Computed values

ordered LaAl<sub>1.5</sub>In<sub>0.5</sub> (space group Pmm2), (001) plane strained biaxially by +1% by DFT-PBEsol → DOS within ~0.2 eV of E<sub>F</sub> 0.546 states/eV per atom, strain-induced change in total energy 2.024 meV atom⁻¹, average in-plane stress (σ<sub>xx</sub> + σ<sub>yy</sub>)/2 (tensile > 0) 1.331 GPa
VTiS<sub>4</sub>, two-dimensional (2D) nanosheet by DFT-PBEsol → DOS within ~0.2 eV of E<sub>F</sub> 0.550 states/eV per atom, spin polarization around the Fermi energy 8.89 %